Calculated properties

| Formula | Symmetry | Case | Method | Remark | Result |
|---|---|---|---|---|---|
| ZrTa3N4 | R-3m | at 2 GPa | PET-OMAD-S (machine-learned potential) | - | atomic volume 10.7 A^3/atom |
| KLiTa2O6 | R3 | (0001) in-plane biaxial strain of +1.5% | HSE06 hybrid DFT | - | computed minimum direct band gap 4.052 eV |
| MnFe2Pt4Ni5 | Pmm2 | +3% [100] uniaxial strain, lateral dimensions fixed | DFT (PBEsol) | - | electronic DOS in a window of about ±0.4 eV centered on the Fermi energy 0.874 states/eV per atom; near-E_F spin polarization -33.57 %; largest atomic spin magnetic moment 3.526 Bohr magnetons; strain energy 10.43 meV atom⁻¹; uniaxial stress (+ tensile, − compressive) 8.788 GPa |
| Ag2Ga | P-62m | at 1.5 gigapascals | DFT-LDA | - | atomic volume 15.7 A^3/atom |
| Ba2TiRuO6 | P4/mmm | (001) in-plane biaxial strain of -1% | DFT (PBEsol) | - | net magnetic moment μ 0.04 μB per atom |
| Mg4TiSnO8 | P2/m | - | DFT (PBEsol) | doubtful | hole effective mass (harmonic mean over directions) 1.192 m_0 |
| Si2GeO6 | C222 | +2% [100] uniaxial strain, lateral dimensions fixed | DFT (PBEsol) | - | electron effective mass m* 0.53 m_0 |
| β-ZrSi | Cmcm | -2.25% biaxial strain in the (010) plane, other dimensions held | MACE-MPA-0 (machine-learned potential) | - | strain energy 24.76 meV atom⁻¹; mean biaxial stress (tension positive) -10.80 GPa |